Simulation summary

Formula & Symmetry & System & Functional & Result \\
\hline
Zr3Au4Ge2 & P-62m & - & r2SCAN & EFG V$_{zz}$ (Zr) -2.56 ×10²¹ V/m²; Zr-site field-gradient asymmetry parameter 0.42; magnitude of C$_Q$(Zr) 10.9 MHz; highest-frequency Zr NQR line 3.17 MHz; EFG V$_{zz}$ (Ge) -6.66 ×10²¹ V/m²; Ge-site field-gradient asymmetry parameter 0.00 \\
HfMn$_2$Ga$_5$ & I4/mmm & - & r2SCAN & formation enthalpy -0.32 eV per atom \\
AgIn$_{12}$Bi$_6$ & R$\bar{3}$ & - & r²SCAN+rVV10 & DOS at the Fermi level 0.44 per eV per atom \\
Ag2PdCl2F2 & Cmce & - & r2SCAN & per-atom electron population of the occupied Ag(4d) states 9.9; centroid of the occupied Ag 4d PDOS (E$_{VBM}$ = 0) -1.98 eV; per-atom electron population of the occupied Pd(4d) states 8.6; centroid of the occupied Pd 4d PDOS (E$_{VBM}$ = 0) -2.33 eV; per-atom electron population of the occupied Cl(3p) states 5.4; centroid of the occupied Cl 3p PDOS (E$_{VBM}$ = 0) -3.78 eV \\
Pb$_2$NpTeO$_8$ & P2$_1$/c & - & r²SCAN shifted to the HSE06 gap & long-wavelength refractive index 2.14; high-frequency dielectric constant ε$_∞$ 4.58; refractive index at 589 nm 2.20; optical anisotropy Δn in the long-wavelength limit 0.098; Δn at 589 nm 0.089; Abbe coefficient 24 \\
KNiIO$_6$ & P312 & - & r2SCAN & hole effective mass in the ab plane 5.0 m_e; m$_h$* (∥ c) 29 m_e \\
Rb$_2$NaLuI$_6$ & Fm$\bar{3}$m & - & r²SCAN+rVV10 & mean Rb Bader volume 35.2 Å³; mean Na Bader volume 9.2 Å³; mean Lu Bader volume 14.9 Å³; mean I Bader volume 55.2 Å³ \\
NaCrSnSe$_4$ & Pm & - & r²SCAN+rVV10 & VB1–VB2 splitting in the spin channel of the VBM 0.01 eV \\
NbMnRuSn & F$\bar{4}$3m & - & r2SCAN & second-order elastic constant C$_{11}$ 202 GPa; second-order elastic constant C$_{12}$ 158 GPa; second-order elastic constant C$_{44}$ 86.6 GPa \\
Sc$_2$GaAl & P4/mmm & - & r2SCAN & reflectivity (450 nm) 55 %; reflectivity (550 nm) 59 %; reflectivity (633 nm) 60 %; reflectivity (650 nm) 60 % \\
NbRhIrIn & I$\bar{4}$m2 & 193Ir nuclear gamma resonance (NGR) spectrum & r2SCAN & Ir isomer shift δ (vs. Ir metal) 0.07 mm/s \\
Y$_2$Cu$_2$In & P4/mbm & - & r2SCAN & second-order elastic constant C$_{11}$ 115 GPa; second-order elastic constant C$_{12}$ 59.5 GPa; second-order elastic constant C$_{13}$ 61.1 GPa; second-order elastic constant C$_{33}$ 104 GPa; second-order elastic constant C$_{44}$ 43.6 GPa; second-order elastic constant C$_{66}$ 31.9 GPa \\
Tb$_6$IrBr$_{10}$ & P$\bar{1}$ & - & r²SCAN+rVV10 & net magnetisation without the 4f contribution 1 μB per formula unit; magnetization μ₀M without 4f moments 0.022 T \\
Ca$_2$NiAgN & P4/mmm & - & r2SCAN & real permittivity ε′ at 633 nm 1.8; optical dielectric constant (imaginary part, 633 nm) 12 \\
PON & Cc & - & r2SCAN & E_above_hull 55 meV atom⁻¹; cohesive energy E$_c$ 4.90 eV per atom; density 2.99 g/cc \\
TbZnSn & P63/mmc & - & r2SCAN & modulus of rigidity 50.0 GPa; E-modulus 122 GPa; Poisson's coefficient ν 0.22; density 8.21 g/cc; bulk modulus 68.5 GPa; Ranganathan–Ostoja-Starzewski anisotropy index 0.50 \\